DFT results

When the recoil ejection of Si from the surface of restructured variant of non-crystalline Si3N4 carrying both NH and F (T = 0 K, cell area A = 1.16 nm², E_recoil = 18.44 eV, outward and ⊥ surface, Si bound to 4 substrate N atoms, height −1.73 Å relative to the topmost atom, single trajectory) is calculated with r2SCAN molecular dynamics (remark: a learned potential made the glass), the m(Si) within the atomic spheres at t = 4.94 fs is 0.00 μB, the m(Si) within the atomic spheres at t = 10.74 fs is 0.23 μB, the m(Si) within the atomic spheres at t = 17.17 fs is 0.18 μB, the m(Si) within the atomic spheres at t = 22.92 fs is 0.01 μB, the m(Si) within the atomic spheres at t = 30.52 fs is 0.03 μB and the m(Si) within the atomic spheres at t = 39.32 fs is 0.22 μB.